{"compound": "vanadium on Mo's site beside O on Se's site in free-standing monolayer 2H-MoSe2", "method": "dielectric-dependent range-separated hybrid r2SCAN", "remark": "a charge is only barely stable", "most stable charge with Fermi level in mid gap [e]": -1, "highest stable charge [e]": 1, "lowest stable charge [e]": -1}